First-principles data

At the LDA level, WTaS4 [Pm] (constrained to the WReS4 lattice) shows a DOS within ~0.4 eV of EF of 0.424 states/eV per atom. At the LDA level, Ti5Nb2N7 [C2/m] (C2/m configuration, 48% heteroatomic pairs) shows a DOS within ~0.4 eV of EF of 0.409 states/eV per atom. At the r²SCAN level, VTaO4 [I-4m2] ((110)-layered antiferromagnetic order) (remark: doubtful) shows a DOS within ~0.4 eV of EF of 0.212 states/eV per atom. At the MS2 level, Ga3N2P [P3m1] (+2.4% biaxial strain in the (0001) plane) shows a DOS within ~0.4 eV of EF of 0.038 states/eV per atom. At the LDA level, Mg3ScAg4 [P4/mmm] (P4/mmm configuration, 33% heteroatomic pairs) shows a DOS within ~0.4 eV of EF of 0.405 states/eV per atom and an energy relative to the Im-3m ordering of -47.34 meV/atom. At the RPBE level, ZrHf2MoSi8 [C222] shows a DOS within ~0.4 eV of EF of 0.310 states/eV per atom. At the r²SCAN level, Ba3TaTi2O9 [P4/mmm] (+3.38% shear strain between [100] and [001]) (remark: doubtful) shows a DOS within ~0.4 eV of EF of 0.192 states/eV per atom. At the PBE level, ordered FeGe1.5Si0.5 [Fmm2] shows a DOS within ~0.4 eV of EF of 0.417 states/eV per atom and a maximum local spin moment of 1.323 μB. According to GFN1-xTB (tight binding), Ti2Pt2SSe7 [P3m1] (+5.4% shear strain between [1-100] and [11-20]) (remark: doubtful: this method may have relaxed the cell to another structure than the given one) has a DOS within ~0.4 eV of EF of 1.137 states/eV per atom, a total energy per atom referenced to zero strain of -19.15 meV/atom and a σ_shear of 0.932 GPa. At the PW91 level, LuBa2Cu3O6 [P4/mmm] (+2.4% strain along the [001] axis, no transverse cell relaxation) (remark: doubtful) shows a DOS within ~0.4 eV of EF of 0.275 states/eV per atom. According to PBEsol, Sr3Ir2O7 [C2/m] (remark: doubtful) has a DOS within ~0.4 eV of EF of 0.530 states/eV per atom. According to r²SCAN, Ta5NbN6 [Cm] (pressurized to 5 GPa) has a DOS within ~0.4 eV of EF of 0.098 states/eV per atom.